First-principles data

| Formula | Space group | System | Method | Remark | Work function φ [eV] |
|---|---|---|---|---|---|
| AgCu3Al2 | #156 | (11-20) face, 5.5 Å thick film | r2SCAN | doubtful: the cells may differ in a second way, such as a distortion that only some of them made, so their differences needn't come from the stated change | 4.27 |
| RhCo4 | I4/mmm | (110) surface, 3.6 Å film | HSE06 | doubtful: the cells may be in different spin or electronic states, so their differences needn't come from the stated change | 4.32 |
| ZrMo2Se4Te2 | - | sheet | HSE06 | doubtful | 4.87 |
| Ba2Rh | #164 | (10-10) face, 15.4 Å thick film | LDA | - | 1.19 |
| Nb2Pd | #69 | (100) face, 7.2 Å thick film | mBEEF | - | 3.73 |
| TiNi5 | #65 | (010) face, 21.1 Å thick film | MS-PBEl | - | 4.41 |
| MgYPt4Al2 | #166 | (11-20) face, 6.4 Å thick film | HSE06 | - | 4.19 |
| Zr6C2O | Pnnm | (010) surface, 11.3 Å film | r2SCAN | - | 2.94 |
| Ta5W6Mo | #71 | (001) face, 20.3 Å thick film | PBEsol | - | 4.82 |
| NbSiSb | #129 | (101) face, 13.3 Å thick film | PBEsol | - | 4.76 |
| Ta7Mo | #166 | (11-20) face, 11.5 Å thick film | PBEsol | - | 4.81 |
| Ti4MoN4 | #87 | (001) face, 8.4 Å thick film | HSE06 | - | 2.97 |
| Ag2MnCr2S6 | #12 | (010) face, 15.4 Å thick film | PBEsol | - | 4.96 |
| Ti2Co | - | (001) slab, slab thickness ca. 10 Å, Miller indices {100} referred to the underlying cubic lattice | MS-PBEl | doubtful | 3.72 |
| Mg3Ir2PdIn3 | - | (10-10) slab, thickness ≈ 13 Å, indices referred to the ordered cell, Hg substituted for the outermost In | r2SCAN | - | 4.16 |
| Cu5Al2 | #166 | (10-11) face, 11.5 Å thick film | r2SCAN+rVV10 | doubtful: a label or description may not fit the structure that was computed | 4.41 |
| MgCo4Ga3 | #166 | (11-20) face, 4.0 Å thick film | HSE06 | doubtful | 3.89 |
| CoNiCu | #129 | (100) face, 3.7 Å thick film | HSE06 | doubtful | 4.18 |
| Ta3C2 | #167 | (10-11) face, 4.5 Å thick film | r2SCAN | - | 3.71 |
| Ta4Ir | #87 | (100) face, 7.1 Å thick film | PBEsol | - | 3.86 |
| CrMoCN | #164 | (11-20) face, 5.5 Å thick film | PBEsol | - | 4.28 |
| ScAu5 | #12 | (010) face, 4.1 Å thick film | r2SCAN | - | 4.68 |
| L12 YPd3 | - | (111) face, 11.7 Å thick film | LDA | - | 4.48 |
| HfFeRhAl | - | (110) slab, ≈9 Å thick, Al → Ga substitution at the outermost Al sites | r2SCAN | doubtful | 4.25 |